crystal & symmetry & case & functional & remark & E$_{surf}$ [J m-2] \\
\hline
Hf$_{2}$CrSi$_{2}$ & P4/mbm & (100) surface plane, 6.4 Å film & DFT-r2SCAN & doubtful: it includes the strain energy of another functional's geometry & 2.24 \\
Sr2In2O5 & C2/m & (100) surface, 4.8 Å film & mBEEF & doubtful: it includes the strain energy of another functional's geometry & 0.54 \\
Mn$_{2}$Fe$_{4}$Co & R3m & (11-20) surface plane, 3.6 Å film & DFT-r2SCAN & - & 2.12 \\
TlCdSbCl$_{6}$ & P312 & (11-20) surface plane, 13.7 Å film & DFT-PBEsol & - & 0.14 \\
SrScAs & I4/mmm & (100) surface, 6.6 Å film & DFT-HSE06 & doubtful: it includes the strain energy of another functional's geometry & 0.78 \\
In$_{5}$PAs$_{4}$ & I4/mmm & (100) surface plane, 7.9 Å film & WC & doubtful: it includes the strain energy of another functional's geometry & 0.61 \\
ZrTi$_{2}$V$_{2}$N$_{5}$ & I4/mmm & (110) surface plane, 8.5 Å film & MACE-MPA-0 (machine-learned potential) & - & 1.03 \\
BaCoSi & P4/nmm & (100) surface plane, 3.9 Å film & GAM & doubtful: it includes the strain energy of another functional's geometry & 0.84 \\
MgAg$_{2}$TeSe$_{4}$ & Imma & (110) surface plane, 8.3 Å film & BLYP & doubtful: it includes the strain energy of another functional's geometry & 0.08 \\
YScO$_{2}$ & R-3m & (11-20) surface plane, 10.6 Å film & DFT-r2SCAN & - & 1.16 \\
Pb$_{4}$O$_{2}$SBr$_{2}$ & C2/m & (010) surface plane, 4.1 Å film & DFT (LDA) & doubtful: it includes the strain energy of another functional's geometry & 0.44 \\
Pd$_{3}$AuSn & C2/c & (001) surface plane, 4.6 Å film & DFT-r2SCAN & - & 1.09 \\
Hf$_{4}$PdCu & P4/mmm & (110) surface plane, 11.2 Å film & DFT-PBEsol & - & 2.04 \\
Ag$_{2}$TeI$_{4}$ & I4/m & (100) surface plane, 8.0 Å film & DFT-PBEsol & - & 0.21 \\
Hg$_{5}$Se$_{2}$Te$_{3}$ & I-4m2 & (100) surface plane, 9.0 Å film & PBEsol+D3(BJ) & doubtful: it includes the strain energy of another functional's geometry & 0.51 \\
HgZn$_{3}$S$_{4}$ & P3m1 & (11-20) surface plane, 7.7 Å film & PET-OMAD-S (machine-learned potential) & - & 0.34 \\
NbAu$_{2}$ & Cmcm & (001) surface plane, 4.8 Å film & PET-MAD-S 1.6 (machine-learned potential) & - & 1.20 \\
Ba2Ag2Sn & C2/c & (010) surface, 9.4 Å film & BLYP+D3 & doubtful: it includes the strain energy of another functional's geometry & 1.05 \\
FeCo$_{3}$ & R-3m & (11-20) surface plane, 6.2 Å film & HISS & doubtful: it includes the strain energy of another functional's geometry & 1.94 \\
Nb$_{6}$CN$_{2}$ & P-31m & (10-10) surface plane, 4.6 Å film & r2SCAN+SOC & doubtful: it includes the strain energy of another functional's geometry & 2.66 \\
TiVO4 & Pmma & (100) surface, 7.6 Å film & DFT-PBEsol & - & 0.57 \\
PuSi & Pnma & (001) surface plane, 11.2 Å film & DFT-r2SCAN & doubtful: it includes the strain energy of another functional's geometry & 1.38 \\
Hf$_{2}$PtAu & P2$_{1}$/m & (010) surface plane, 8.7 Å film & DFT-HSE06 & doubtful: it includes the strain energy of another functional's geometry & 2.00 \\
IrRhPd & P-3m1 & (10-10) surface plane, 9.4 Å film & DFT-HSE06 & doubtful: it includes the strain energy of another functional's geometry & 2.32 \\
AgAl$_{3}$ & Pmmn & (100) surface plane, 8.7 Å film & DFT-r2SCAN & - & 1.00 \\
Co4Ni3 & Immm & (110) surface, 4.0 Å film & EAM (force field) & - & 3.06 \\
Ca$_{2}$PdCuAl$_{4}$ & Amm2 & (010) surface plane, 6.2 Å film & HISS & doubtful: it includes the strain energy of another functional's geometry & 1.30 \\
Al$_{4}$CO$_{4}$ & Cmc2$_{1}$ & (110) surface plane, 9.6 Å film & DFT-r2SCAN & - & 2.64 \\
Nb$_{5}$Se$_{4}$ & I4/m & (101) surface plane, 9.7 Å film & DFT-PBEsol & - & 1.54 \\
Ru$_{3}$Ir$_{2}$NiAl$_{2}$ & P4/mmm & (110) surface plane, 5.8 Å film & DFT-PBEsol & - & 2.87 \\
Mg$_{2}$SeTe & P4/mmm & (110) surface plane, 17.1 Å film & DFT-PBEsol & - & 0.24 \\
Fe3C-type Pt$_{3}$Si & - & (001) surface plane, 13.8 Å film & WC & doubtful: it includes the strain energy of another functional's geometry & 2.12 \\